Computed values

transition-state theory on HSE06-D3(BJ)//r2SCAN+rVV10 with a CCSD(T) cluster correction run on Si(110) surface with each topmost Si atom bonded to one H atom, etch step (*Si)(*SiH)2SiH + HF(g) → (*Si)(*SiH)SiHF + *SiH2 (HF breaking the Si-Si chain bond), A_cell = 1.25 nm² (remark: r2SCAN+rVV10 missed its lab check on barriers) finished: log10 of the forward rate per vacant site (s⁻¹) from the gas at a reactant partial pressure of 1 Torr and 25 °C = -31.6, log10 of the forward rate per vacant site (s⁻¹) from the gas at a reactant partial pressure of 1 Torr and 250 °C = -16.6, log10 of the forward rate per vacant site (s⁻¹) from the gas at a reactant partial pressure of 1 Torr and 600 °C = -8.4